First-principles data

At the r2SCAN meta-GGA level, ordered Hf0.5Zr0.5Nb (Cmm2, No. 35) shows a plasma frequency of 4.88 eV, a rms Fermi velocity of 3.70 ×10⁵ m/s, a resistivity times mean free path of 8.29 ×10⁻¹⁶ Ω m², a lowest plasma frequency of 3.87 eV, a highest plasma frequency of 5.71 eV and a resistivity times mean free path along best axis of 6.33 ×10⁻¹⁶ Ω m².
At the r²SCAN+rVV10 level, MgInBi (Pnma) shows a plasma frequency of 3.32 eV, a rms Fermi velocity of 7.80 ×10⁵ m/s, a resistivity times mean free path of 37.5 ×10⁻¹⁶ Ω m², a lowest plasma frequency of 2.96 eV, a highest plasma frequency of 3.63 eV and a resistivity times mean free path along best axis of 32.0 ×10⁻¹⁶ Ω m².
According to r2SCAN meta-GGA, ordered W2.5Mo0.5Cr2 (P4/mmm, No. 123) has a plasma frequency of 4.86 eV, a rms Fermi velocity of 5.29 ×10⁵ m/s, a resistivity times mean free path of 11.8 ×10⁻¹⁶ Ω m², a lowest plasma frequency of 4.20 eV, a highest plasma frequency of 5.16 eV and a resistivity times mean free path along best axis of 10.8 ×10⁻¹⁶ Ω m².
According to r2SCAN meta-GGA, YScCSe (P-3m1, No. 164) has a plasma frequency of 0.37 eV, a rms Fermi velocity of 2.36 ×10⁵ m/s, a resistivity times mean free path of 907 ×10⁻¹⁶ Ω m², a lowest plasma frequency of 0.30 eV, a highest plasma frequency of 0.40 eV and a resistivity times mean free path along best axis of 798 ×10⁻¹⁶ Ω m².
At the r2SCAN meta-GGA level, VW7 (R-3m, No. 166) shows a plasma frequency of 6.42 eV, a rms Fermi velocity of 8.31 ×10⁵ m/s, a resistivity times mean free path of 10.9 ×10⁻¹⁶ Ω m², a lowest plasma frequency of 6.39 eV, a highest plasma frequency of 6.48 eV and a resistivity times mean free path along best axis of 10.7 ×10⁻¹⁶ Ω m².
According to r2SCAN meta-GGA, FeNiGaAl (Pmmm, No. 47) has a plasma frequency of 2.28 eV, a rms Fermi velocity of 2.78 ×10⁵ m/s, a resistivity times mean free path of 28.7 ×10⁻¹⁶ Ω m², a lowest plasma frequency of 1.86 eV, a highest plasma frequency of 2.59 eV and a resistivity times mean free path along best axis of 22.4 ×10⁻¹⁶ Ω m².
According to r2SCAN meta-GGA, Rh3PdGe2 (Pmc21, No. 26) has a plasma frequency of 2.92 eV, a rms Fermi velocity of 2.75 ×10⁵ m/s, a resistivity times mean free path of 17.9 ×10⁻¹⁶ Ω m², a lowest plasma frequency of 2.31 eV, a highest plasma frequency of 3.77 eV and a resistivity times mean free path along best axis of 12.0 ×10⁻¹⁶ Ω m².
At the r2SCAN meta-GGA level, Zr2Rh5Si (Pbam) shows a plasma frequency of 2.69 eV, a rms Fermi velocity of 3.09 ×10⁵ m/s, a resistivity times mean free path of 22.4 ×10⁻¹⁶ Ω m², a lowest plasma frequency of 2.16 eV, a highest plasma frequency of 3.29 eV and a resistivity times mean free path along best axis of 14.7 ×10⁻¹⁶ Ω m².
At the r2SCAN meta-GGA level, Ba3Mg2Au4 (C2/m, No. 12) shows a plasma frequency of 3.17 eV, a rms Fermi velocity of 4.10 ×10⁵ m/s, a resistivity times mean free path of 22.3 ×10⁻¹⁶ Ω m², a lowest plasma frequency of 2.70 eV, a highest plasma frequency of 3.48 eV and a resistivity times mean free path along best axis of 19.3 ×10⁻¹⁶ Ω m².
At the r2SCAN meta-GGA level, ZnInAl (Pm, No. 6) shows a plasma frequency of 6.89 eV, a rms Fermi velocity of 10.9 ×10⁵ m/s, a resistivity times mean free path of 12.1 ×10⁻¹⁶ Ω m², a lowest plasma frequency of 5.83 eV, a highest plasma frequency of 7.62 eV and a resistivity times mean free path along best axis of 10.1 ×10⁻¹⁶ Ω m².
According to r2SCAN meta-GGA, TiMnB (P-62m) has a plasma frequency of 3.72 eV, a rms Fermi velocity of 3.90 ×10⁵ m/s, a resistivity times mean free path of 15.2 ×10⁻¹⁶ Ω m², a lowest plasma frequency of 1.74 eV, a highest plasma frequency of 5.96 eV and a resistivity times mean free path along best axis of 6.41 ×10⁻¹⁶ Ω m².
According to r2SCAN meta-GGA, SrIn6Sn2 (P4/mmm, No. 123) has a plasma frequency of 5.14 eV, a rms Fermi velocity of 8.18 ×10⁵ m/s, a resistivity times mean free path of 16.5 ×10⁻¹⁶ Ω m², a lowest plasma frequency of 4.90 eV, a highest plasma frequency of 5.26 eV and a resistivity times mean free path along best axis of 16.2 ×10⁻¹⁶ Ω m².
At the r²SCAN+rVV10 level, BiSb2 (Cm, No. 8) shows a plasma frequency of 1.00 eV, a rms Fermi velocity of 5.20 ×10⁵ m/s, a resistivity times mean free path of 271 ×10⁻¹⁶ Ω m², a lowest plasma frequency of 0.88 eV, a highest plasma frequency of 1.15 eV and a resistivity times mean free path along best axis of 204 ×10⁻¹⁶ Ω m².
At the r2SCAN meta-GGA level, BaPt2Sn (Pmmn, No. 59) shows a plasma frequency of 3.47 eV, a rms Fermi velocity of 5.38 ×10⁵ m/s, a resistivity times mean free path of 25.7 ×10⁻¹⁶ Ω m², a lowest plasma frequency of 1.28 eV, a highest plasma frequency of 4.37 eV and a resistivity times mean free path along best axis of 17.1 ×10⁻¹⁶ Ω m².
According to r2SCAN meta-GGA, ScPd14Ga (P4/mmm, No. 123) has a plasma frequency of 4.10 eV, a rms Fermi velocity of 3.29 ×10⁵ m/s, a resistivity times mean free path of 11.3 ×10⁻¹⁶ Ω m², a lowest plasma frequency of 3.69 eV, a highest plasma frequency of 4.29 eV and a resistivity times mean free path along best axis of 10.6 ×10⁻¹⁶ Ω m².
According to r²SCAN+rVV10, In3Se4 (R-3m, No. 166) has a plasma frequency of 3.38 eV, a rms Fermi velocity of 8.81 ×10⁵ m/s, a resistivity times mean free path of 38.4 ×10⁻¹⁶ Ω m², a lowest plasma frequency of 1.21 eV, a highest plasma frequency of 4.05 eV and a resistivity times mean free path along best axis of 26.8 ×10⁻¹⁶ Ω m².